At the PBE0-D3(BJ)/SMD//B3LYP-D4 level, hydrolysis by water of the Si-Si bond of SiH3-SiH3 in aqueous solution (cluster model of silicon) (+6 explicit H2O, pure H2O, associative) (remark: this method missed its lab check) shows a Gibbs energy barrier at 25 °C (largest rise from the reactants or any minimum reached first) of 115.3 kJ/mol and a log10 of the Eyring rate per bond in s⁻¹ (25 °C, in pure water) of -7.4.
According to ωB97M-V/C-PCM//B3LYP-D4, the aqueous cleavage of the Ge-Ge bond of GeH3-GeH3 (a cluster model of germanium) by OH⁻ with N(CH3)4⁺ (3 further explicit waters, etchant at 1 mol/L, its parts already together, direct path with no adduct) (remark: this method missed its lab check; a structure keeps a stray imaginary mode; ωB97M-V's barriers for Ge and SiGe are far above those from measured etch rates) has a Gibbs energy barrier at 25 °C (largest rise from the reactants or any minimum reached first) of 89.5 kJ/mol and a log10 of the Eyring rate per bond in s⁻¹ (25 °C, 1 mol/L of preassociated etchant) of -2.9.
At the ωB97M-V/C-PCM//B3LYP-D4 level, aqueous HCl etching of the Hf–O bond of Hf(OH)3-OY(OH)2(H2O) (cluster model of doped/mixed HfO2) (3 more waters included explicitly, 1 mol dm⁻³ etchant with its components already associated, metal first takes up the new ligand) (remark: this method missed its lab check; the metal has fewer neighbors than in many solids, so may react far more easily than its film; the metal may hold too few waters; ωB97M-V's barriers on metals are below measured ones; forms with a further bridge, which can be much lower, were left out) shows a Gibbs energy barrier at 25 °C (largest rise from the reactants or any minimum reached first) of 54.5 kJ/mol and a log10 of the Eyring rate per bond in s⁻¹ (25 °C, 1 mol/L of preassociated etchant) of 3.3.
According to r2SCAN-D4/SMD//B3LYP-D4, the aqueous cleavage of the Si-O bond of Si(OH)2-O in the ring Si(OH)2O(SiH2O)3 (a cluster model of SiO2) by HF with HCl (3 additional explicit water molecules, 1 M preassociated etchant, alternative associative pathway, not the lowest path found) (remark: this method missed its lab check) has a Gibbs energy barrier at 25 °C (largest rise from the reactants or any minimum reached first) of 56.4 kJ/mol.